Crystal, Case, Functional, Remark, Energy relative to the polar phase at that lattice [meV per formula unit]
bulk tetragonal (P42/nmc) ZrO2, "clamped to the polar phase's lattice in its (100) plane, pseudocubic indices, fourfold axis in the plane along the polar phase's long axis", PBEsol on r2SCAN+rVV10 geometries, not checked against measurements, 36
bulk monoclinic (P21/c) Hf0.5Zr0.5O2, "ordered alloy, clamped to the polar phase's lattice in its (001) plane, twofold axis a along the polar phase's long axis", PBEsol on r2SCAN+rVV10 geometries, not checked against measurements, -49